Crystal & Functional & Remark & out-of-plane migration barrier through the layer from the landing site [eV] \\
\hline
single Rh atom on freestanding pristine monolayer 1H-WS$_{2}$ & RPBE on r²SCAN+rVV10 geometries & not checked against measurements & 5.12 \\
one Pt atom on free-standing graphene with a single C vacancy whose 3 rim atoms are replaced by N & HSE06+rVV10 on r²SCAN+rVV10 geometries & not checked against measurements; assumes that the spin changes freely & 2.29 \\